[DFT-PBEsol] Pt4HgCdB2 (I-42m): ρ = 12.72 g cm⁻³, energy above the convex hull of competing phases = 106 meV/atom, D(E_F) = 0.11 per eV per atom
[DFT (r2SCAN)] ThHf2ZrN4 (R-3m): ρ = 11.82 g cm⁻³, energy above the convex hull of competing phases = 35 meV/atom, cohesion energy = 7.30 eV/atom, D(E_F) = 0.27 per eV per atom
[DFT (r2SCAN)] HgAg2GeSe2S2 (Pc, #7), non-spin-polarized: ρ = 5.94 g cm⁻³, cohesion energy = 2.90 eV/atom
[DFT (r2SCAN)] Al2FeSiN4 (Pmn21, #31): ρ = 3.86 g cm⁻³, energy above the convex hull of competing phases = 57 meV/atom, cohesion energy = 5.62 eV/atom